r²SCAN run on LaGaSb2 (110) (C222_1), 8.5 Å thick layer finished: theoretical band gap = 0.00 eV
rev-vdW-DF2 run on Ta2Mo2AsP3 (Cm) finished: theoretical band gap = 0.00 eV